Calculated properties

At the rev-vdW-DF2 level, substitutional P on the S site in freestanding 2H-MoS<sub>2</sub> monolayer (remark: a lower bound, as the guest's own compounds aren't counted; not checked against measurements) shows a formation energy for q = 0, Mo-rich, with μ_P set by black P of 0.68 eV and a formation energy for q = 0, S-rich, with μ_P set by black P of 2.02 eV.